DFT results

Task: estimate the HSE06 hybrid DFT result for interstitial Ni (Niᵢ) in sapphire (Al₂O₃) (charge +1, spin 1/2, about Ci symmetry, nucleus: Al with 6 O at 1.84 to 2.01 Å and 1 Ni at 2.18 Å, 2.18 Å from the atom with the most spin, mean of 2 alike) (remark: the isotropic part lacks core polarization).
Answer: principal ²⁷Al hyperfine value (smallest in size) -13.9 MHz, principal ²⁷Al hyperfine value (middle in size) -16.5 MHz and principal ²⁷Al hyperfine value (largest in size) -16.7 MHz